Computed values

According to r2SCAN+rVV10, melt-quenched amorphous germanium-antimony-selenium (16 at.% Ge, 16 at.% Sb and 68 at.% Se) (remark: a learned potential made the glass) has a density of 4.56 g/cm³. According to r2SCAN+rVV10, melt-quenched amorphous Al16.6Y14.6Hf7.3O61.5 (remark: a learned potential made the glass) has a density of 5.320 g/cm³, a Young's modulus of 125.582 GPa, a mean coordination of the cations of 5.547, a mean bond length of 2.084 Å and a formation energy of -3.582 eV/atom. According to DFT (r2SCAN), amorphous zirconium-silicon-boron (74 at.% Zr, 9 at.% Si and 17 at.% B) (remark: a learned potential made the glass) has a density of 6.12 g/cm³. According to a learned potential, melt-quenched amorphous Al27.3Si10.6O62.1 has a density of 2.729 g/cm³, a number density of 81.046 atoms/nm³ and a mean coordination of the cations of 4.310. According to r2SCAN+rVV10, melt-quenched amorphous Si28.4P4.2O67.4 (remark: a learned potential made the glass) has a density of 2.222 g/cm³, a Young's modulus of 61.302 GPa, a mean coordination of the cations of 4.026, a mean bond length of 1.612 Å and a formation energy of -2.857 eV/atom. At the a learned potential level, melt-quenched amorphous Al16Si14.5Y6.7O62.9 shows a density of 3.075 g/cm³, a number density of 75.993 atoms/nm³ and a mean coordination of the cations of 4.610. According to r2SCAN+rVV10, melt-quenched amorphous Zn16.5Ge11.8Si7.9In3.1O60.6 (remark: a learned potential made the glass) has a density of 4.51 g/cm³. According to r2SCAN+rVV10, amorphous Hf33Zr31Ta21Al15 oxide (remark: a learned potential made the glass) has a density of 7.183 g/cm³, a Young's modulus of 126.472 GPa, a mean coordination of the cations of 6.035, a mean bond length of 2.054 Å and a formation energy of -3.471 eV/atom. At the r2SCAN+rVV10 level, melt-quenched amorphous Hf33.7Al5.5O31N29.8 (remark: a learned potential made the glass) shows a density of 9.434 g/cm³, a Young's modulus of 167.878 GPa, a mean coordination of the cations of 5.730, a mean bond length of 2.108 Å and a formation energy of -2.648 eV/atom. At the r2SCAN+rVV10 level, melt-quenched amorphous Al30.6Si5.2Ca4O60.2 (remark: a learned potential made the glass) shows a density of 2.955 g/cm³, a Young's modulus of 119.178 GPa, a mean coordination of the cations of 4.547, a mean bond length of 1.863 Å and a formation energy of -3.203 eV/atom. At the r2SCAN+rVV10 level, amorphous Hf50Zr28La22 oxide (remark: a learned potential made the glass) shows a density of 7.571 g/cm³, a Young's modulus of 133.683 GPa, a mean coordination of the cations of 6.553, a mean bond length of 2.213 Å and a formation energy of -3.738 eV/atom. At the r2SCAN+rVV10 level, melt-quenched amorphous In23.3Ga13.5Zn4.1O59.2 (remark: a learned potential made the glass) shows a density of 6.25 g/cm³. At the r2SCAN+rVV10 level, melt-quenched amorphous Al25.9Si6.9Bi5.8O61.4 (remark: a learned potential made the glass) shows a density of 4.18 g/cm³. At the r2SCAN+rVV10 level, melt-quenched amorphous Si25.2Zr6.4Al3.4Mg2.6O44.9N17.4 (remark: a learned potential made the glass) shows a density of 3.23 g/cm³. According to r2SCAN+rVV10, melt-quenched amorphous Si25.7Sr11.5O62.8 (remark: a learned potential made the glass) has a density of 3.080 g/cm³, a Young's modulus of 62.141 GPa, a mean coordination of the cations of 4.841, a mean bond length of 2.047 Å and a formation energy of -3.119 eV/atom. At the r2SCAN+rVV10 level, melt-quenched amorphous germanium-tellurium-selenium-sulfur (44 at.% Ge, 22 at.% Te, 11 at.% Se and 23 at.% S) (remark: a learned potential made the glass) shows a density of 4.54 g/cm³. At the r2SCAN+rVV10 level, amorphous Si40Y32Al28 oxynitride with 13% N (remark: a learned potential made the glass) shows a density of 3.62 g/cm³. According to r2SCAN+rVV10, melt-quenched amorphous In27.9Sn8.5Zn2.3O61.2 (remark: a learned potential made the glass) has a density of 6.74 g/cm³. According to r2SCAN+rVV10, amorphous Ge31Sb23Te30Se16 (remark: a learned potential made the glass) has a density of 5.441 g/cm³, a Young's modulus of 25.779 GPa, a mean coordination of 2.920, a mean bond length of 2.690 Å and a formation energy of 0.012 eV/atom. At the r2SCAN+rVV10 level, amorphous Si47Y21Al20Ge12 oxide (remark: a learned potential made the glass) shows a density of 3.356 g/cm³, a Young's modulus of 79.482 GPa, a mean coordination of the cations of 4.633, a mean bond length of 1.876 Å and a formation energy of -3.022 eV/atom. According to r2SCAN+rVV10, melt-quenched amorphous Zn24Sn17.4O58.7 (remark: a learned potential made the glass) has a density of 6.22 g/cm³. At the r2SCAN+rVV10 level, melt-quenched amorphous gallium-antimony-selenium-sulfur (19 at.% Ga, 24 at.% Sb, 50 at.% Se and 7 at.% S) (remark: a learned potential made the glass) shows a density of 4.949 g/cm³, a Young's modulus of 26.679 GPa, a mean coordination of 2.863, a mean bond length of 2.533 Å and a formation energy of -0.383 eV/atom. According to r2SCAN+rVV10, melt-quenched amorphous Si38.7B2.5O14.1N44.7 (remark: a learned potential made the glass) has a density of 2.884 g/cm³, a Young's modulus of 212.906 GPa, a mean coordination of the cations of 3.952, a mean bond length of 1.707 Å and a formation energy of -1.435 eV/atom. According to a learned potential, melt-quenched amorphous Si25.8Al9.1O65.2 has a density of 2.301 g/cm³, a number density of 68.909 atoms/nm³ and a mean coordination of the cations of 4.033. At the r2SCAN+rVV10 level, melt-quenched amorphous germanium-tellurium-selenium (22 at.% Ge, 63 at.% Te and 15 at.% Se) (remark: a learned potential made the glass) shows a density of 5.274 g/cm³, a Young's modulus of 19.312 GPa, a mean coordination of 2.543, a mean bond length of 2.643 Å and a formation energy of 0.021 eV/atom. According to r2SCAN+rVV10, amorphous Ga46Zn37W17 oxide (remark: a learned potential made the glass) has a density of 5.66 g/cm³. According to r2SCAN+rVV10, melt-quenched amorphous antimony-tellurium-sulfur (50 at.% Sb, 23 at.% Te and 27 at.% S) (remark: a learned potential made the glass) has a density of 5.266 g/cm³, a Young's modulus of 23.458 GPa, a mean coordination of 2.663, a mean bond length of 2.736 Å and a formation energy of -0.061 eV/atom. At the r2SCAN+rVV10 level, amorphous La53Al34Ta13 oxide (remark: a learned potential made the glass) shows a density of 5.721 g/cm³, a Young's modulus of 85.820 GPa, a mean coordination of the cations of 5.895, a mean bond length of 2.261 Å and a formation energy of -3.491 eV/atom. At the r2SCAN+rVV10 level, melt-quenched amorphous germanium-phosphorus-selenium (15 at.% Ge, 12 at.% P and 73 at.% Se) (remark: a learned potential made the glass) shows a density of 4.04 g/cm³. According to r2SCAN+rVV10, melt-quenched amorphous germanium-silicon-sulfur (32 at.% Ge, 33 at.% Si and 35 at.% S) (remark: a learned potential made the glass) has a density of 3.10 g/cm³. At the r2SCAN+rVV10 level, amorphous Si73Al22Ca5 oxide (remark: a learned potential made the glass) shows a density of 2.42 g/cm³. According to a learned potential, melt-quenched amorphous Si28.5Y3.8Al2.1O65.7 has a density of 2.502 g/cm³, a number density of 67.211 atoms/nm³ and a mean coordination of the cations of 4.228.